Computed values

We ran r2SCAN+SOC on the Ru2GeSi(110) surface (space group Fm-3m, no. 225) (6.3-Å-thick slab) and found that its electronic DOS in a window of about ±0.2 eV centered on the Fermi energy is 0.522 states/eV per atom.

We ran PBEsol on the Ca4Au2Ge(10-11) surface (space group R-3m, no. 166) (12.9-Å-thick slab) and found that its electronic DOS in a window of about ±0.2 eV centered on the Fermi energy is 0.424 states/eV per atom.

We ran LDA on Zr2Co2Au (space group P4/mbm, no. 127) and found that its electronic DOS in a window of about ±0.2 eV centered on the Fermi energy is 0.949 states/eV per atom.

When the Hf2Zn2Ga(100) surface (space group P4/mbm, no. 127) (12.8-Å-thick slab) is calculated with LDA, the electronic DOS in a window of about ±0.2 eV centered on the Fermi energy is 0.639 states/eV per atom.

When the LaZnAsN(11-20) surface (space group R3m, no. 160) (4.0-Å-thick slab) is calculated with AM05, the electronic DOS in a window of about ±0.2 eV centered on the Fermi energy is 0.996 states/eV per atom.

When the (110) surface of WN (space group Pm-3m) (9.6 Å film) is calculated with r2SCAN+SOC, the electronic DOS in a window of about ±0.2 eV centered on the Fermi energy is 0.410 states/eV per atom.

When the TiNbAl(11-20) surface (space group P63/mmc, no. 194) (9.2-Å-thick slab) is calculated with r2SCAN+rVV10, the electronic DOS in a window of about ±0.2 eV centered on the Fermi energy is 0.876 states/eV per atom.

We ran HSE06 on the NiAgIn2(010) surface (space group Imm2, no. 44) (4.3-Å-thick slab) (remark: doubtful: the cells may differ in a second way, such as a distortion that only some of them made, so their differences needn't come from the stated change) and found that its electronic DOS in a window of about ±0.2 eV centered on the Fermi energy is 0.527 states/eV per atom.